DFT results

CH2CH2I* on Ru(0001) at an acac precoverage of 2.5 nm⁻² (1.59 nm² cell, acac: acetylacetonate) was studied in r2SCAN+rVV10//rev-vdW-DF2 (remark: the same calculation in rev-vdW-DF2 missed its lab check on clean surfaces; an adsorbed state may be short-lived), where its formation energy (against CH4(g), HI(g) and H2(g)) equals 1.38 eV.
Mo(N(CH3)2)2 adsorbed on Mo/Si-terminated tetragonal MoSi2(110) was studied in optB88-vdW//rev-vdW-DF2 (remark: the same calculation in rev-vdW-DF2 missed its lab check), where its formation energy (against Mo(s), CH4(g), NH3(g) and H2(g)) equals 2.27 eV.
Within rev-vdW-DF2, CHC on the Al-precovered (15.8 atoms nm⁻²), Al/Rh-terminated RhAl(110) surface (cell cross-section 1.01 nm^2) (remark: this method missed its lab check on clean surfaces; the surface itself rearranges; an adsorbed state may be short-lived) is found to have a formation energy (against CH4(g) and H2(g)) of 3.43 eV and a change in adsorption energy from the clean surface (positive if weaker) of 0.36 eV.
Within optB88-vdW//rev-vdW-DF2, Al(N(CH3)2) adsorbed on Al-terminated D023-ZrAl3(110) (remark: the same calculation in rev-vdW-DF2 missed its lab check) is found to have a formation energy (against Al(s), CH4(g), NH3(g) and H2(g)) of 0.75 eV.
Ir(100) with adsorbed CFC(O)O was studied in rev-vdW-DF2 (remark: this method missed its lab check), where its formation energy (against H2O(g), CH4(g), HF(g) and H2(g)) equals 3.03 eV.
H_i near the interface of In0.5Ga0.5As grown pseudomorphically on InP(001) (7.0 Å into the InP from interface 1, bonded to 1 P at charge +1, bonded to 1 In at charge -1, Fermi level at the VBM of In0.5Ga0.5As, against H2 molecules) was studied in r²SCAN (remark: one site in one model; not checked against measurements), where its formation energy (charge 0) equals 1.67 eV.
Within HISS, an O vacancy near the SiO2 interface on the polar faces of 4H-SiC (model 3) (3.2 Å into the amorphous SiO2 from interface 1, the Si face, (0001), of 4H-SiC against SiO2, at a site bonded to 2 Si, Fermi level at the VBM of 4H-SiC, against O2 molecules) (remark: one site in one model; not checked against measurements) is found to have a formation energy (charge +2) of 5.47 eV, a formation energy (charge +1) of 6.54 eV, a formation energy (charge 0) of 6.15 eV, a formation energy (charge -1) of 12.24 eV and a formation energy (charge -2) of 16.37 eV.
Within HSE06, interstitial O near the interface of SiO2 on Si0.75Ge0.25(001) strained to Si (1.7 Å into the Si0.75Ge0.25 from interface 1, bonded to 3 Si at charge +2, bonded to 2 Si at charge 0, Fermi level at the VBM of Si0.75Ge0.25, against O2 molecules) (remark: one site in one model; its rebonding leaves an atom further out short of a bond; not checked against measurements) is found to have a formation energy (charge +1) of -2.95 eV.
CH3NH on the Al/Ru-terminated (110) surface of RuAl was studied in rev-vdW-DF2 (remark: this method missed its lab check), where its formation energy (against CH4(g), NH3(g) and H2(g)) equals 0.26 eV.
Al2O3/Al0.25Ga0.75N(0001) with Ga_Al near the interface (2.2 Å into the amorphous Al2O3 from interface 1, the Ga face, (0001), of Al0.25Ga0.75N against Al2O3, at a site bonded to 5 O, Fermi level at the VBM of Al0.25Ga0.75N, against α-Ga and fcc Al) was studied in HISS (remark: one site in one model; a hybrid's energy for a metal is a doubtful reference; not checked against measurements), where its formation energy (charge 0) equals 2.95 eV.
Within HISS, interstitial H near the interfaces of Hf0.5Zr0.5O2 over SiO2 on Si(001) (0.6 Å into the amorphous SiO2 from interface 2, the first interface of SiO2 with Hf0.5Zr0.5O2, bonded to 1 O at charge +1, bonded to 1 Hf at charge -1, Fermi level at the VBM of Si, against H2 molecules) (remark: one site in one model; the H stays a proton, with its electrons on the stack's own atoms; not checked against measurements) is found to have a formation energy (charge 0) of 1.03 eV.
Within rev-vdW-DF2, CH2OH adsorbed on Mo(110) precovered with 2.9 (CH3)3CN per nm² (1.75 nm² cell) (remark: this method missed its lab check on clean surfaces) is found to have a formation energy (against CH4(g), H2O(g) and H2(g)) of 0.75 eV.
Co(PF3)4 on the Co/Si-terminated (110) surface of CoSi2 was studied in rev-vdW-DF2 (remark: this method missed its lab check; some starts fell apart, so it may be short-lived), where its formation energy (against Co(s), HF(g), PH3(g) and H2(g)) equals -7.65 eV.
interstitial H near the interface of ZrO2/SiO2 on Si(001) (2.0 Å into the amorphous ZrO2 from interface 3, the second interface of SiO2 with ZrO2, bonded to 1 O at charge +1, bonded to 2 Zr at charge -1, Fermi level at the VBM of Si, against H2 molecules) was studied in HSE06 (remark: one site in one model; not checked against measurements), where its formation energy (charge +1) equals -0.13 eV.
interstitial hydrogen in amorphous SnO2 (average of 12 sites surrounded by 1 Sn, Fermi energy at the CBM, chemical potential from ½H2) was studied in HSE06 (remark: a learned potential made the glass; not checked against measurements), where its formation energy (charge -1, counting only the hydride at -1) equals 1.63 eV.
Within r²SCAN, interstitial-type Cu defect near the boundary of non-crystalline HfO2 on non-crystalline In3GaZn2O8 (0.5 Å into the amorphous In3GaZn2O8 from interface 2, bonded to 4 O + 1 Zn at charge +3, bonded to 2 O + 1 Zn at charge +1, Fermi level at the VBM of amorphous In3GaZn2O8, against fcc Cu) (remark: one site in one model; includes a wider rearrangement of the stack; not converged with the cell's size; not checked against measurements) is found to have a formation energy (charge +3) of -2.01 eV.
interstitial O in amorphous InGaZnO4 (cooled at 270 K/ps) (at a site where it rests at charge 0 as a peroxide ion, with O bonded to Ga at 1.84 Å, Zn at 2.01 Å, and O bonded to In at 2.13 Å, Fermi level at the conduction band minimum, against ½O2) was studied in r²SCAN (remark: a learned potential made the glass; not checked against measurements, and a related check on crystals missed; one site in one model), where its formation energy (charge -2) equals -0.97 eV.
Within optB88-vdW//rev-vdW-DF2, extra H atom on CoSi(100) (Co/Si termination) at a pre-existing H coverage of 15.4 nm⁻² (cell cross-section 1.17 nm^2) (remark: the same calculation in rev-vdW-DF2 missed its lab check on clean surfaces) is found to have a formation energy (against H2(g)) of 0.11 eV and a change in adsorption energy from the clean surface (positive if weaker) of 0.30 eV.
In on P's site near the interface of Al2O3 on In-terminated InP(001) (1.1 Å into the InP from interface 2, the lower cation-terminated (001) face of InP against Al2O3, at a site bonded to 4 In, Fermi level at the VBM of InP, against tetragonal In and black P) was studied in HSE06 (remark: one site in one model; a hybrid's energy for a metal is a doubtful reference; not checked against measurements), where its formation energy (charge -1) equals 3.00 eV.
CH on Al-terminated NiAl(100) was studied in r2SCAN+rVV10//rev-vdW-DF2 (remark: the same calculation in rev-vdW-DF2 missed its lab check), where its formation energy (against CH4(g) and H2(g)) equals 0.72 eV.
O interstitial close to the Si(001)/HfO2 interface (0.9 Å into the amorphous HfO2 from interface 2, the lower (001) face of Si against HfO2, bonded to 1 Hf + 1 Si at charge 0, bonded to 1 Hf + 1 Si at charge -2, Fermi level at the VBM of Si, against O2 molecules) was studied in HISS (remark: one site in one model; the defect moves or rebonds away from this site; not checked against measurements), where its formation energy (charge 0) equals -3.96 eV.
Within RPBE//rev-vdW-DF2, SiH3SiH2 adsorbed on Si-terminated Mo3Si(110) precovered with 8.9 Si per nm² (1.35 nm² cell) (remark: the same calculation in rev-vdW-DF2 missed its lab check on clean surfaces) is found to have a formation energy (against SiH4(g) and H2(g)) of -0.28 eV.
Within rev-vdW-DF2, Ir(CH2CHCH2) adsorbed on Si-terminated IrSi(011) (b < a < c) precovered with 2.5 Cl nm⁻² (cell cross-section 1.57 nm^2) (remark: this method missed its lab check on clean surfaces) is found to have a formation energy (against Ir(s), CH4(g) and H2(g)) of 2.12 eV and a change in adsorption energy from the clean surface (positive if weaker) of -0.24 eV.
Rh(100) with adsorbed CH2CHCC was studied in optB88-vdW//rev-vdW-DF2 (remark: the same calculation in rev-vdW-DF2 missed its lab check), where its formation energy (against CH4(g) and H2(g)) equals 3.56 eV.
interstitial H near the interface of SiO2 on relaxed Si0.25Ge0.75(001) (1.5 Å into the amorphous SiO2 from interface 2, bonded to 1 O at charge +1, bonded to 1 Si at charge -1, Fermi level at the VBM of Si0.25Ge0.75, against H2 molecules) was studied in r²SCAN (remark: one site in one model; its depth differs with its charge; not checked against measurements), where its formation energy (charge -1) equals 1.61 eV.
Cu(CH3N(CH3)CH2C(CH3)O) adsorbed on Al/Cu-terminated θ-CuAl2(101) was studied in r2SCAN+rVV10//rev-vdW-DF2 (remark: the same calculation in rev-vdW-DF2 missed its lab check), where its formation energy (against Cu(s), CH4(g), H2O(g), NH3(g) and H2(g)) equals 4.06 eV.
Within HISS, interstitial oxygen close to the interface of o-Hf0.5Zr0.5O2(100) with amorphous Al2O3 (4.1 Å into the amorphous Al2O3 from interface 1, bonded to 3 Al at charge 0, bonded to 3 Al at charge -2, Fermi level at the VBM of orthorhombic Hf0.5Zr0.5O2, against O2 molecules) (remark: one site in one model; the defect moves or rebonds away from this site; not checked against measurements) is found to have a formation energy (charge 0) of 0.93 eV.
Within r²SCAN, interstitial-type H defect near the boundary of non-crystalline Al2O3 on non-crystalline SiO2 (d = 1.5 Å from interface 1 into a-Al2O3, bonding: 1 O (q = +1), 2 Al (q = -1), E_F = VBM of a-Al2O3, reference: molecular H2) (remark: one site in one model; the H stays a proton, with its electrons on the stack's own atoms; not checked against measurements) is found to have a formation energy (charge 0) of 2.19 eV.
Within HSE06, indium on the hafnium site near the interface of a-HfO2 on a-InGa3Zn2O8 (0.6 Å into amorphous HfO2 from interface 2, site bonded to 6 O, E_F at the VBM of amorphous InGa3Zn2O8, vs tetragonal In and hcp Hf) (remark: one site in one model; a hybrid's energy for a metal is a doubtful reference; not checked against measurements) is found to have a formation energy (charge 0) of 7.61 eV and a formation energy (charge -1) of 8.56 eV.
cyclo[CCHCHCHCH] on the Si/Ti-terminated C54 TiSi2(131) surface (a < b < c setting) was studied in rev-vdW-DF2 (remark: this method missed its lab check), where its formation energy (against CH4(g) and H2(g)) equals 4.18 eV.
atomic N adsorbed on Ru/Si-terminated CsCl-type RuSi(110) precovered with 14.4 Si per nm² (cell cross-section 0.97 nm^2) was studied in r2SCAN+rVV10//rev-vdW-DF2 (remark: the same calculation in rev-vdW-DF2 missed its lab check on clean surfaces; the surface itself rearranges), where its formation energy (against NH3(g) and H2(g)) equals -0.13 eV and its change in adsorption energy from the clean surface (positive if weaker) equals -0.96 eV.
S on O's site near the interface of amorphous Al2O3 on monolayer MoS2 (6.6 Å into the amorphous Al2O3 from interface 1, at a site bonded to 3 Al, Fermi level at the VBM of monolayer MoS2, against orthorhombic S8 and O2 molecules) was studied in r2SCAN+rVV10 (remark: one site in one model; includes a wider rearrangement of the stack; not checked against measurements), where its formation energy (charge +2) equals 3.32 eV.